| compound | symmetry | case | theory | remark | result |
|---|---|---|---|---|---|
| α-cristobalite SiO2(101) with 4.9 single Si-OH groups per nm² | - | reaction O-H* + SiMe3Cl → O-SiMe2Cl* + CH4 (first ligand exchange), 1.63 nm² supercell | transition-state theory on rev-vdW-DF2//r2SCAN+rVV10 | r2SCAN+rVV10 missed its lab check on barriers; a lower path may exist; other bonds change too | log10 of the rate constant of crossing the barrier in s⁻¹ (from the adsorbed state, 300 °C) -3.9; log10 of the rate constant of crossing the barrier in s⁻¹ (from the adsorbed state, 400 °C) -1.6 |
| bcc Mo | - | substitutional Ni | PBEsol | this method missed its lab check | isotropic principal value of the elastic dipole (positive if it expands the crystal) -7.1 eV |
| In on Al's site near the interface of amorphous Al2O3 on amorphous InGaZnO4 | - | 1.4 Å into the amorphous Al2O3 from interface 1, at a site bonded to 4 O | HISS | one site in one model; shallow levels aren't counted | stable charge across the gap of amorphous InGaZnO4 0.00 e |
| monoclinic Ga1 In1 O4 Zn1 | P2/m | vacancy-Ga pair (V_In–Ga_Zn), Ga and Zn ordered in rows, charge -1, spin 1/2, on the In site with 6 O at a mean 2.19 Å, about Cs symmetry, nucleus: Zn with 5 O at 1.96 to 2.22 Å, 2.02 Å from the atom with the most spin | DD-PBE0 on HSE06 geometries | - | quadrupole coupling eQVzz/h of ⁶⁷Zn -8.30 MHz; net spin on the atom (in its Voronoi cell) 0.006 electrons |
| polar orthorhombic (Pca21) ZrO2 with Ca on 3.12% of the cation sites and compensating vacancies on 1.56% of the O sites | - | (001) film at +1% biaxial strain, one quasi-random Zr31CaO63 cell, uniform polarization reversal through the tetragonal structure | HSE06 on r2SCAN+rVV10 geometries | - | computed band gap (at the transition state) 5.41 eV |
| adsorbate-free Ru(0001) | - | N atom (in C6H18N3Si; bonded to 2 C and Si, and to Ru of the surface; one of 2 alike) of reacted SiH(NMe2)3 (split into C6H18N3Si (on Ru) and H (on Ru)), adsorbate coverage of 0.99 per nm² | PBEsol ΔSCF on r2SCAN+rVV10 geometries | not checked against measurements; other products may be lower | core-level N 1s binding-energy shift (relative to N bonded to 2 C and Si in gaseous SiH(NMe2)3, after adding the adsorbate-free surface's work function) 0.43 eV |
| monoclinic HfO2 | P21/c | Au in an interstitial position, N↑ − N↓ equivalent to 1 μB at q = +2 and 0 μB at q = +1 | HSE06 | one charge is never the lowest (negative U); such energies were too low in their lab check | vertical emission energy if radiative (electron capture at charge +2) 1.88 eV; vertical photoionization energy (electron release from charge +1) 5.38 eV |
| partially Br-substituted Si(100)-(2×1):H (one H per dimer atom, 5.1 H nm⁻² exchanged for Br) | - | reaction H(surface) + 1/2 Br2(g) → Br(surface) + 1/2 H2(g), 1.18 nm² supercell | r2SCAN+rVV10 | this method missed its lab check on metals | mean reaction energy (from zero up to this coverage) -1.41 eV |
| reaction Co(acac)3(g) + SiH4(g) → CoSi(s) + 9/4 CH3CHCHC(CH3)O(g) + 15/4 CO(g) + 7/2 H2(g) | - | acac: acetylacetonate | rev-vdW-DF2 | this method missed its lab check, putting depositions too far uphill | electronic reaction energy 5.11 eV; reaction free energy with each gas at 1 bar (200 °C) -1.20 eV; reaction free energy with each gas at 1 bar (300 °C) -2.35 eV; reaction free energy with each gas at 1 bar (400 °C) -3.50 eV |
| splitting of the silicon model compound Si(OH)3-SiH3 at the Si-Si bond by the HF2⁻ anion in water | - | with 4 extra explicit water molecules and 1 M etchant, via an associative route | PBE0-D3(BJ)/SMD//B3LYP-D4 | this method missed its lab check | Gibbs energy of the reactant complex relative to the separated reactants (25 °C) 1.7 kJ/mol; Gibbs energy of the first transition state relative to the separated reactants (Si-F forms, 25 °C) 45.4 kJ/mol; Gibbs energy of the intermediate relative to the separated reactants (adduct, 25 °C) 26.0 kJ/mol; Gibbs energy of the second transition state relative to the separated reactants (Si-Si breaks and 3 H transfers, 25 °C) 50.7 kJ/mol; Gibbs energy of the product complex relative to the separated reactants (25 °C) -95.8 kJ/mol |
| amorphous InGaZnO_x (In/Ga/Zn molar ratio 1/1/2) | - | O atom (bonded to 1 In, 1 Ga and 1 Zn; to 1 In, 1 Ga and 2 Zn without the defect; 3.14 Å from the defect) at interstitial H (charge +1; as a hydroxyl; nearest metals Zn at 2.2 Å, Zn at 2.5 Å, Zn at 2.5 Å, In at 2.7 Å and Zn at 3.1 Å) | r²SCAN | not checked against measurements; a learned potential made the glass; without the cell's charged background, about 0.2 eV higher per unit of positive charge; with the core hole its sign may differ | initial-state O 1s binding-energy shift (relative to its element's mean in the defect-free film) -0.64 eV; initial-state O 1s binding-energy shift (relative to the same atom without the defect) -0.07 eV |
| cubic Cu | Fm-3m | interstitial N paired with Zn substituting for Cu, separated by 1.99 Å, 4 host atoms adjacent to both, 5 Cu around N, 108-site supercell | r²SCAN | - | shortest N-Cu distance 1.91 Å |
| NiAl | Pm-3m | free-standing 1.82 nm thick (110) film, 9 atomic layers, with 8.6 H atoms/nm² adsorbed in an ordered layer on the top face | r²SCAN | - | height of H above the film's highest atom 0.89 Å; shortest distance from adsorbed H to Ni 1.71 Å; shortest distance from adsorbed H to Al 2.05 Å |